Calculated properties

crystal & symmetry & case & theory & E$_{strained}$ − E$_{unstrained}$ [meV/atom] & half-trace of the in-plane stress tensor (compression negative) [GPa] \\
\hline
monoclinic ordered AlP$_{0.75}$As$_{0.25}$ & Pm & +0.75% (100) biaxial strain & GFN1-xTB (tight binding) & 1.008 & 0.975 \\